monoclinic PrRuSi₂ (P2₁/m, #11) by r2SCAN => average phonon frequency of the Pr atoms 117 cm-1, average phonon frequency of the Ru atoms 189 cm-1, average phonon frequency of the Si atoms 299 cm-1
AgCuIn2S4 (I-4) by r2SCAN => average phonon frequency of the Ag atoms 70 cm-1, average phonon frequency of the Cu atoms 106 cm-1, average phonon frequency of the In atoms 122 cm-1, average phonon frequency of the S atoms 255 cm-1
trigonal BaSnV₂O₈ (P-3, #147) by r2SCAN => average phonon frequency of the Ba atoms 73 cm-1, average phonon frequency of the Sn atoms 207 cm-1, average phonon frequency of the V atoms 428 cm-1, average phonon frequency of the O atoms 430 cm-1
triclinic AuIrF₆ (P-1, #2) by r2SCAN+rVV10 => average phonon frequency of the Au atoms 98 cm-1, average phonon frequency of the Ir atoms 191 cm-1, average phonon frequency of the F atoms 323 cm-1
rhombohedral NaLa₆OsI₁₂ (R-3, #148) by r2SCAN+rVV10 => arithmetic mean of the phonon frequencies 85 cm-1, Debye temperature θD from the average phonon frequency 163 K, widest gap in the phonon density of states 0 cm-1, zero-point energy (ZPE) 15.8 meV per atom, specific heat capacity at constant volume cV (T = 298 K) 0.191 J/g·K
tetragonal Co₈Al (I4/mmm, #139) by r2SCAN => average phonon frequency of the Co atoms 209 cm-1, average phonon frequency of the Al atoms 300 cm-1
triclinic Ho₂Cu(SO₄)₂(TeO₃)₂ (P-1, #2) by r2SCAN => average phonon frequency of the Ho atoms 130 cm-1, average phonon frequency of the Cu atoms 207 cm-1, average phonon frequency of the Te atoms 187 cm-1, average phonon frequency of the S atoms 686 cm-1, average phonon frequency of the O atoms 480 cm-1
Nb2B3 (Cmcm) by r2SCAN => average phonon frequency of the Nb atoms 225 cm-1, average phonon frequency of the B atoms 595 cm-1
Sn2TeSe3 (Pm) by r2SCAN+rVV10 => average phonon frequency of the Sn atoms 123 cm-1, average phonon frequency of the Te atoms 104 cm-1, average phonon frequency of the Se atoms 134 cm-1
monoclinic KNaTiO₃ (C2/c, #15) by r2SCAN => average phonon frequency of the K atoms 120 cm-1, average phonon frequency of the Na atoms 230 cm-1, average phonon frequency of the Ti atoms 356 cm-1, average phonon frequency of the O atoms 407 cm-1
rhombohedral Ti₃W(PO₄)₆ (R3, #146) by r2SCAN => average phonon frequency of the Ti atoms 328 cm-1, average phonon frequency of the W atoms 211 cm-1, average phonon frequency of the P atoms 642 cm-1, average phonon frequency of the O atoms 511 cm-1
trigonal indium tellurate (P321, #150) by r2SCAN => average phonon frequency of the In atoms 171 cm-1, average phonon frequency of the Te atoms 262 cm-1, average phonon frequency of the O atoms 466 cm-1
monoclinic Cr₃Sn₂Se₈ (C2/m, #12) by r2SCAN => arithmetic mean of the phonon frequencies 151 cm-1, Debye temperature θD from the average phonon frequency 291 K, widest gap in the phonon density of states 0 cm-1, zero-point energy (ZPE) 28.2 meV per atom, specific heat capacity at constant volume cV (T = 298 K) 0.300 J/g·K
hexagonal K₆CdTe₄ (P6₃mc, #186) by r2SCAN+rVV10 => average phonon frequency of the K atoms 103 cm-1, average phonon frequency of the Cd atoms 94 cm-1, average phonon frequency of the Te atoms 77 cm-1
CdS (P42/mnm) by r2SCAN+rVV10 => average phonon frequency of the Cd atoms 99 cm-1, average phonon frequency of the S atoms 245 cm-1
trigonal ScGaTeO₆ (P-31c, #163) by r2SCAN => average phonon frequency of the Sc atoms 253 cm-1, average phonon frequency of the Ga atoms 240 cm-1, average phonon frequency of the Te atoms 264 cm-1, average phonon frequency of the O atoms 478 cm-1